strontium tantalum ruthenium arsenide SrTaRuAs₂ (I4̄m2) by r2SCAN -> avg. Im ε_inter for λ from 800 to 2500 nm 18
ordered K₂ZnSn₀.₅Si₀.₅ (Amm2) by HSE06 -> theoretical lowest direct bandgap 1.00 eV, theoretical E_g (with SOC) 0.69 eV, theoretical minimum vertical band gap in the presence of SOC 0.99 eV
Ni₂Co(PO₄)₂ (P2₁) by HSE06 -> theoretical band gap 4.75 eV
ordered CaMg₀.₅Zn₃.₅ (P4̄m2) by r2SCAN -> ρλ along the worst axis 12.5 ×10⁻¹⁶ Ω m²
La2IrSi3 (P6/mmm) by r2SCAN -> plasma frequency 2.69 eV, Fermi velocity v_F (rms) 4.32 ×10⁵ m/s, ρλ 31.5 ×10⁻¹⁶ Ω m², minimum unscreened plasma frequency 2.66 eV, largest principal value of ω_p 2.74 eV, product of bulk resistivity and mean free path (ρ_0λ) along the optimal axis 27.2 ×10⁻¹⁶ Ω m²
cesium magnesium palladium fluoride Cs₂MgPd₃F₁₂ (R3̄m) by r2SCAN -> mean Bader atomic volume of cesium 39.4 Å³, mean Bader atomic volume of magnesium 4.4 Å³, mean Bader atomic volume of palladium 12.9 Å³, mean Bader atomic volume of fluorine 15.0 Å³
Pb₂MgO₂Cl₂ (C2/m) by r²SCAN+rVV10 -> density of states effective mass of holes 6.0 m_0, valence band effective density of states N_v at 300 K 3.7e+20 per cm³, energy offset between the first and second valence bands 0.45 eV
FrPoF₆ (R3̄m) by r2SCAN -> Po 6p orbital occupancy per atom 1.2, occupied Po 6p band centre relative to the VBM -5.32 eV, F 2p orbital occupancy per atom 5.6, occupied F 2p band centre relative to the VBM -3.06 eV
intermetallic MnRhIr₄ (C2/m) by r2SCAN -> elastic constant C44 161 GPa, elastic constant C55 164 GPa, elastic constant C66 186 GPa, elastic constant C15 43.8 GPa, elastic constant C25 -32.5 GPa, elastic constant C35 2.1 GPa
strontium manganese carbide SrMnC (P4/nmm) by r²SCAN+rVV10 -> ρλ along the worst axis 609 ×10⁻¹⁶ Ω m²
gold scandium oxide Au₂ScO₄ (C2/c) by r2SCAN -> mean Bader atomic volume of gold 15.4 Å³, mean Bader atomic volume of scandium 8.8 Å³, mean Bader atomic volume of oxygen 10.9 Å³
YInTeSe (R3m) by r²SCAN+rVV10 -> shear modulus G 16.7 GPa, elastic modulus (E) 42.8 GPa, Poisson's coefficient ν 0.28, density 5.48 g cm⁻³, bulk modulus 32.1 GPa, universal anisotropy index A^U 0.14